Q: What does r2SCAN+rVV10 give for LiO2 [R-3m] (remark: the magnetic order is undecided)?
A: The total magnetic moment per atom is 0.00 μ_B/atom.

Task: estimate the r2SCAN+rVV10 result for RhTeBr [C2/m].
Answer: computed smallest valence-to-conduction band separation at the same k-point 0.78 eV

Task: estimate the r2SCAN result for Cs3Co2(ClO4)Cl6 [Cmm2].
Answer: volume per atom 25.6 Å3/atom

Q: What does HSE06 give for SnLa2Te3 [P2_1/m]?
A: The computed smallest valence-to-conduction band separation at the same k-point is 0.18 eV.

Q: What does HSEsol give for Ra2SbBr [R-3m]?
A: The ΔH_f is -1.58 eV per atom.

Q: What does r2SCAN+rVV10 give for Tl2RbBr3 [P-3m1]?
A: The ΔH_f is -1.30 eV per atom.

Task: estimate the r2SCAN result for Bi2Pb2PtPd3 [Cm].
Answer: total magnetic moment per atom 0.00 μ_B/atom

Task: estimate the r2SCAN result for Mn3FeO8H [Pm].
Answer: total magnetic moment per atom 0.15 μ_B/atom